We ran r2SCAN on Sc2HfFe5Co (space group R-3m) and found that its formation energy is -0.24 eV/atom.
When Y2Se3 (space group C2/c) is calculated with r2SCAN+rVV10, the formation energy is -2.17 eV/atom.